| compound | symmetry | system | functional | remark | result |
|---|---|---|---|---|---|
| beta-Si₃N₄ | - | pair made of a Si antisite on the N site and H at an interstitial site, charge -1, spin 1/2, on the N site with 3 Si at a mean 1.74 Å, about C1 symmetry, nucleus: Si with 3 N at 1.71 to 1.79 Å and 1 Si at 2.14 Å, 2.14 Å from the atom with the most spin | DD-PBE0 on HSE06 geometries | this charge is never the stable one | spin-up minus spin-down electron count in the atom's Voronoi cell 0.030 electrons |
| a-InGaZnO (In:Ga:Zn = 2:1:2) with one O atom replaced by F | - | at an O site with original Zn–O bonds of 1.93 and 1.93 Å and In–O bonds of 2.16 and 2.22 Å | HISS | a learned potential made the glass; not checked against measurements; one site in one model | ΔE_rxn of O vacancy filling (½F₂ reference, charge 0 → +1, EF = EC, negative when favored) -4.69 eV; ΔE_rxn of O vacancy filling (½F₂ reference, charge +2 → +1, EF = EC, negative when favored) -5.84 eV |
| formation of 2 CHC* from adsorbed CHCCCH on the Si-terminated (011) facet of IrSi (axis lengths c > a > b) | - | - | rev-vdW-DF2 | this method missed its lab check; the barrier may be too low, as DFT didn't follow the whole path | transition-state energy relative to the adsorbed reactant 1.79 eV; transition-state energy referenced to the vapour-phase reactant -1.27 eV |
| Re₃As₇ | #229 | r²SCAN geometry | LAK + Boltzmann transport with a constant relaxation time | the same calculation in r2SCAN missed its lab check on Hall coefficients for a constant mean free path; the mean Hall coefficient's sign depends on the scattering that is assumed | ordinary RH at 295 K (low-field limit, negative if electron-like) 4.82 ×10⁻¹⁰ m³/C |
| thermal ALD of NbSi₂ on its own Si-terminated (101̄2) face with the niobium precursor Nb(N(CH₃)₂)5 followed by the co-reactants Si₂Cl₆ and then H₂ | - | doses: 10 Pa for 2 s then 100 Pa for 10 s then 100 Pa for 10 s, with 5 s purges | a mean-field microkinetic model on r2SCAN+rVV10//rev-vdW-DF2 (worse than guessing on published processes) | this model missed its lab check; growth from the precursor alone may be false; the model has no sink for the precursor's carbon, so any that stays limits growth; some by-products' volatility is assumed; saturation is unsure, as dense layers rebuild the surface; no growth of NbSi2, with solid Si3N4 favoured; that may be false, as this functional puts deposition too far uphill | net Nb growth per cycle at 100 °C 0.00 atoms/nm²; net Si growth per cycle at 100 °C 0.00 atoms/nm²; net Nb growth per cycle at 200 °C 0.00 atoms/nm²; net Si growth per cycle at 200 °C 0.00 atoms/nm² |
| amorphous In-Zn oxide (In:Zn = 1:3) | - | In atom (bonded to 6 O; 3.82 Å from the defect) at an O vacancy (charge +2; the missing O was bonded to 1 In and 4 Zn; nearest metals Zn at 2.0 Å, Zn at 2.0 Å, In at 2.3 Å, Zn at 2.8 Å and Zn at 2.9 Å) | HSE06 on r2SCAN geometries | such values missed their lab check, which had only other elements; a learned potential made the glass; the sign means little, as η is near 1 | ¹¹⁵In C_Q 215 MHz |
| Ru | #194 | free-standing 1.07 nm thick (0001) film, 5-layer slab | RPBE on rescaled r2SCAN geometries | not checked against measurements | energy per atom relative to the bulk crystal at 0 K 0.392 eV per atom; energy relative to bulk, normalised to the nominal surface area (T = 0 K) 2.42 J/m2 |
| diamond-cubic Ge | Fd-3m | Rh on Ge's site, charge -1, no free-carrier scattering, 1e20 defects/cm³ | r2SCAN + T-matrix and Boltzmann transport | this method missed its lab check on dopants that give free carriers; rough, as its electronic state depends on the k-points | mean phonon scattering rate at 0.5 THz due solely to defect-induced IFC changes 1.1 ns⁻¹; mean phonon scattering rate at 1 THz due solely to defect-induced IFC changes 270 ns⁻¹; mean phonon scattering rate at 1.5 THz due solely to defect-induced IFC changes 57 ns⁻¹; mean phonon scattering rate at 2 THz due solely to defect-induced IFC changes 49 ns⁻¹; mean phonon scattering rate at 3 THz due solely to defect-induced IFC changes 62 ns⁻¹; mean phonon scattering rate at 4 THz due solely to defect-induced IFC changes 14 ns⁻¹ |
| amorphous Si2N2O | - | reaction Si-N + NH3 → Si-NH2 + H-N of one molecule with one Si-N bond, at one 1.75 Å bond picked as typical, with the attacked Si bonded to 4 N, and the leaving N to 3 Si at angles of 90° and 151° to the bond | PBE0-D3(BJ) on r2SCAN+rVV10 geometries | a learned potential made the glass | calculated Eg(Γ) before the molecule arrives 4.96 eV; calculated Eg (supercell, Γ, pre-reaction complex) 5.04 eV; calculated Eg(Γ) of the product cell 5.06 eV |
| a single B adatom on Co(0001) | - | - | RPBE | not checked against measurements | adsorption energy relative to the free atom (negative = bound) -5.059 eV |
| Au | #225 | Ti on Au's site at the top of the slip by 1/6[11-2] on (111) | r2SCAN | - | QTAIM charge of Ti in the site adjacent to the fault plane 1.60 e; nearest-neighbour distance of Ti at the site closest to the fault plane 2.798 angstrom; Bader charge of Ti far from the fault 1.60 e; Ti nearest-neighbour distance far from the fault plane 2.869 angstrom; relaxation volume far from the fault -1.4 Å^3 |
| Pd₃LaS₄ | #223 | r²SCAN geometry | HSE06 + Boltzmann transport with a constant mean free path | not checked against measurements | [ρ(B) − ρ(0)]/ρ(0) (orbital, B ⊥ J, mean of three axes, Bλ = 100 T nm) 3.1 %; [ρ(B) − ρ(0)]/ρ(0) (orbital, B ⊥ J, mean of three axes, Bλ = 1000 T nm) 69 %; orbital contribution to the longitudinal magnetoresistance at Bλ = 100 T nm, averaged over x, y and z 1.8 %; orbital contribution to the longitudinal magnetoresistance at Bλ = 1000 T nm, averaged over x, y and z 18 % |
| amorphous InGaZnO₄ network | - | reaction In-O + H2O → In-OH + H-O of one molecule with one In-O bond, for one 2.12 Å bond chosen for a low-energy transition state, attacked In bonded to 6 O, leaving O bonded to 1 Zn and 2 In at 116° and 138° to that bond | r2SCAN+rVV10 | barely checked against measurements; a learned potential made the glass; other bonds change too; probably about 0.2 eV too low, to judge by coupled cluster on molecules; the search is unsure in glasses with a metal; the attacked bond doesn't fully break | ΔE‡ (relative to the separated gas molecule and glass) -0.21 eV |
| gaseous InMe3(PMe3) | - | name: trimethyl(trimethylphosphine)indium | PBE0-D3(BJ)//ωB97X-D3(BJ) | not checked against measurements | ionization energy without geometry relaxation 7.95 eV; adiabatic ionization potential 7.02 eV |
| (101) surface of α-cristobalite SiO₂ with 4.9 Q³ silanols/nm² | - | band of the Si-O stretch of OH bonded to Si (mixed with the motion of the slab's own bonds; the higher in wavenumber of 2 such; one mode per cell) at the reacting site after the step O-H* + MoOCl4 → O-MoOCl3* + HCl, 1.6 nm² per periodic cell | PBEsol | such values missed their lab check in r2SCAN+rVV10; the product may have lower forms | wave number (harmonic) 961 cm-1 |
| hydroxylated α-Al₂O₃(0001) surface with 15.3 bridging OH groups per nm² | - | surface O atom (bonded to Al, and to P of the adsorbate; accepting an H bond from O; 0.3 Å above the adsorbate-free surface's top heavy atom) beside reacted PCl3 (split into Cl2P (on O) and HCl (with H from the slab, with no bond to the surface)), coverage 0.73 × 10¹⁴ cm⁻² | r2SCAN ΔSCF on r2SCAN+rVV10 geometries | its lab check passed, but had no case like this; other products may be lower | O 1s BE (vs. E_vac of the adsorbate-free surface, one-point calibration to experiment) 535.98 eV; O 1s core-level shift with respect to the substrate line 1.74 eV; O 1s XPS shift due to initial-state effects, measured from the substrate's own peak 1.81 eV; final-state term of ΔEB(O 1s) relative to the substrate peak -0.07 eV |
| t-phase (P42/nmc) HfO₂ with La and Ge dopants on 12.5% and 6.25% of the cation sites and compensating vacancies on 3.12% of the O sublattice | - | cell and ions relaxed to zero stress, single Hf₂₆La₄Ge₂O₆₂ SQS cell | r2SCAN+rVV10 | this method missed its lab check; the tetragonal cell is distorted, and is tetragonal only on average | mean static relative permittivity at constant strain 27.0; smallest principal static relative permittivity, strain-clamped 22.5; intermediate principal static κ at fixed strain 25.1; highest principal component of the static clamped-strain permittivity 33.3 |
| reaction Al(EtCp)* → Al* + (EtCp)* on Al-terminated RuAl(100) | - | - | harmonic transition-state theory on RPBE//rev-vdW-DF2 | DFT didn't follow the whole path | log10 kf(200 °C) in s⁻¹ 5.4; log10 kf(300 °C) in s⁻¹ 6.4; log10 kf(400 °C) in s⁻¹ 7.2; log10 of the backward rate constant in site⁻¹ s⁻¹ at 300 °C and unit coverages 3.7; log10 of the reaction probability per incident gas molecule at 300 °C -10.7 |
| gas-phase negative ion formation via e⁻ + GeCl₂(NH₂) → GeCl(NH₂)⁻ + Cl | - | - | B2GP-PLYP-D3(BJ)//ωB97X-D3(BJ) | not checked against measurements | thermodynamic energy threshold E_thr at 0 K 1.41 eV |
| WCl₅ + SiI₃ → WCl₄ + SiClI₃ reaction with all species adsorbed on the Si-terminated (112) surface of the tetragonal phase of WSi₂ | - | - | harmonic transition-state theory on RPBE//rev-vdW-DF2 | a much lower path may exist; a reactant or product has no intact minimum; further bonds break past the saddle | log10 of the forward reaction rate per site in s⁻¹ at unit coverages and 200 °C -2.7; log10 of the forward reaction rate per site in s⁻¹ at unit coverages and 300 °C 0.0; log10 of the forward reaction rate per site in s⁻¹ at unit coverages and 400 °C 1.9 |
| ScAl7N8 | Cm | interstitial Cl, an ordered alloy, with the pure elements as reservoirs | HSE06 | a lower state may be missing; not converged with the cell's size; the guest may have taken a host atom's site; not checked against measurements | formation energy at the VBM for charge state +3 0.41 eV; formation energy at the VBM for charge state +2 1.21 eV |
| the gas-phase dissociative ionization e⁻ + SnCl3(NC4H8) → SnCl3 + NC4H8⁺ (rearranged) + 2 e⁻ | - | ligand: pyrrolidino | r2SCAN-D4//ωB97X-D3(BJ) | not checked against measurements | thermodynamic energy threshold E_thr at 0 K 7.54 eV |
| bare Mo(110) | - | C atom (in CH3; bonded to 3 H, and to 3 Mo of the surface; one of 2 alike) of the adsorbed product of the step AlMe2* → AlMe* + Me* (earlier: AlMe3 monomer dissociates at its bond to Me), coverage 0.89 per nm² | r2SCAN+rVV10 | the product may have lower forms | length of the shortest carbon–hydrogen bond 1.10 angstrom; largest bonded C–H distance 1.14 angstrom; minimum C–Mo bond distance to the substrate 2.28 angstrom; d_max(C–Mo_surf) 2.43 angstrom; height above the topmost non-hydrogen atom of the adsorbate-free surface 1.7 angstrom |
| HF + SiH(OH)₂(GeH₃) → SiHF(OH)₂ + GeH₄ (in water) | - | solutes in molecular (undissociated) form, 1 M in pure water, implicit solvation only | ωB97M-V/C-PCM//B3LYP-D4 | checked against only a few measurements | free energy of reaction ΔGr (T = 25 °C) -151.3 kJ mol⁻¹ |